At the r²SCAN level, celestine (strontium sulfate) shows a density of 3.96 g/cm³, an energy above competing phases of -324 meV/atom and a cohesive energy of 5.11 eV/atom. Measurements on it find a density of 3.96 g/cm³ (288 to 298 K).

At the r2SCAN+U level, orthorhombic Ti<sub>3</sub>ZrO<sub>8</sub> in Cmmm shows a density of 4.55 g/cm³ and an energy above competing phases of 43 meV/atom.

According to r2SCAN+rVV10, tetragonal CdSb<sub>2</sub> in I4<sub>1</sub>22 has a density of 6.26 g/cm³, an energy above competing phases of 20 meV/atom and a cohesive energy of 2.32 eV/atom.

At the r²SCAN level, orthorhombic PdZrAs in Pmmn shows a density of 8.75 g/cm³, an energy above competing phases of 36 meV/atom, a cohesive energy of 5.21 eV/atom and a states at Fermi level of 0.38 per eV per atom.

According to r²SCAN, rhombohedral Cu<sub>6</sub>Pt in R-3 has a density of 11.33 g/cm³, an energy above competing phases of 16 meV/atom, a cohesive energy of 4.23 eV/atom and a states at Fermi level of 0.31 per eV per atom.

At the GGA-PBEsol level, Y3In in P63/mmc shows a density of 5.76 g/cm³, an energy above competing phases of 17 meV/atom and a states at Fermi level of 1.59 per eV per atom.

At the r²SCAN level, triclinic AuSeO<sub>3</sub> in P-1 shows a density of 6.61 g/cm³, an energy above competing phases of 22 meV/atom and a cohesive energy of 3.37 eV/atom.

At the r²SCAN level, Ca5Ge3O11 in P-1 shows a density of 3.80 g/cm³, an energy above competing phases of 10 meV/atom and a cohesive energy of 5.53 eV/atom.